Simulation summary

Formula; Space group; Method; Formation energy from the elements [eV atom⁻¹]
AgBiF₇; Imma; r2SCAN+rVV10; -1.77